Calculated properties

When monoclinic PuK2Se3 (C2/m) is calculated with r²SCAN+rVV10, the magnitude of the Pu spin magnetic moment with spin-orbit coupling is 4.01 μB. We ran r²SCAN+U+rVV10 on rhombohedral NpMnBr6 (R-3) and found that its NV (300 K) is 3e+20 cm^-3, its ΔE to next VB (same spin) is 0.00 eV and its magnitude of the VBM offset between spin channels is 0.65 eV. We ran r²SCAN shifted to the HSE06 gap on Li4SnGeO6 (C2) and found that its energy at which direct absorption first reaches 1 per micrometre is 5.85 eV, its calculated onset–gap separation (E_onset − E_gap) is 0.26 eV, its energy at which direct absorption first reaches 10 per micrometre is 6.31 eV, its α_dir(589 nm) is 0.00 per μm and its ideal PCE at 0.5 μm absorber thickness (direct transitions only) is 0.0 %. We ran r2SCAN on orthorhombic CoYB4 (Pbam) and found that its Y-site Vzz is -1.41 ×10²¹ V/m², its EFG asymmetry (Y) is 0.07, its Co-site Vzz is 5.57 ×10²¹ V/m², its EFG asymmetry (Co) is 0.31, its magnitude of the Co quadrupole coupling constant is 56.6 MHz and its highest NQR transition frequency for Co is 12.0 MHz. When triclinic Fe2V4Zr3 (P-1) is calculated with r2SCAN, the average Bader volume per Zr atom is 15.5 Å³, the average Bader volume per V atom is 15.2 Å³ and the average Bader volume per Fe atom is 18.4 Å³. We ran r2SCAN on cubic IrBaP (P213) and found that its interband part of Im ε(ω) at a photon energy of 3 eV is 12 and its interband part of Im ε(ω) at a photon energy of 5 eV is 5.9. When orthorhombic SrB5O7F3 (Cmc21) is calculated with r2SCAN, the average net Bader charge per Sr atom is 1.73 e, the average net Bader charge per B atom is 2.45 e, the average net Bader charge per O atom is -1.63 e and the average net Bader charge per F atom is -0.86 e. When tetragonal AuAg5Ba8 (I-4) is calculated with r2SCAN, the density of states at the Fermi level is 0.99 per eV per atom.